DFT results

DFT (LDA) gives AlInLi2Te4 [I-4, No. 82] (remark: doubtful: it includes the strain energy of another functional's geometry) a mixing energy relative to LiInTe2 and LiAlTe2 in the I-42d structure of -0.759 meV/atom.